r²SCAN+rVV10 predicts that a single Ru adatom at a close-packed step of Pt(100) has a shortest distance to an Pt atom at the bottom of the step of 2.56 angstrom, a Bader partial charge at the base of the step of 0.58 e and an absolute Hirshfeld spin magnetic moment at the base of the step of 2.70 μB.